{"formula": "Sc₂GeSiO₇", "sg": "Cm", "xc": "WC", "conduction-band effective mass [m_e]": 2.25}
{"formula": "Hf2GeO6", "sg": "P-3m1", "xc": "r²SCAN", "conduction-band effective mass [m_e]": 0.90}
{"formula": "GeBiSbTe₄", "case": "2D sheet, +2% biaxial strain in its plane", "xc": "PBEsol", "remark": "doubtful: the gap is so narrow that the bands may be inverted", "conduction-band effective mass [m_e]": 0.08}
{"formula": "Pb2TiSnO6", "sg": "Pmm2", "case": "+1.5% biaxial strain in the (100) plane, other dimensions held", "xc": "revPBE", "conduction-band effective mass [m_e]": 0.57}
{"formula": "KSbSe₂", "sg": "P2/c", "case": "+3% uniaxial strain along [001]", "xc": "PBE", "conduction-band effective mass [m_e]": 0.39}
{"formula": "Ge3Si11", "sg": "Imm2", "case": "+3% uniaxial strain along [100]", "xc": "r²SCAN", "conduction-band effective mass [m_e]": 0.31}
{"formula": "Pb4Zn2SeTe5", "sg": "Pm", "case": "-1.6% biaxial strain in the (010) plane", "xc": "PBE", "remark": "doubtful", "conduction-band effective mass [m_e]": 0.38}
{"formula": "Pb3Ti2O7", "sg": "I4/mmm", "case": "on the lattice of Pb3Zr2O7", "xc": "PBEsol", "conduction-band effective mass [m_e]": 0.83}
{"formula": "LaScBr₄Cl₂", "sg": "Pm", "case": "+1.5% uniaxial strain along [001]", "xc": "LDA", "conduction-band effective mass [m_e]": 1.76}
{"formula": "Rb₂CaH₄", "sg": "I4/mmm", "case": "-3% biaxial strain in the (110) plane, other dimensions held", "xc": "PBEsol", "conduction-band effective mass [m_e]": 0.74}
{"formula": "La3YO6", "sg": "Cm", "xc": "r²SCAN+rVV10", "conduction-band effective mass [m_e]": 1.23}
{"formula": "ZrHfO₄", "sg": "Pmmn", "xc": "r²SCAN", "conduction-band effective mass [m_e]": 1.00}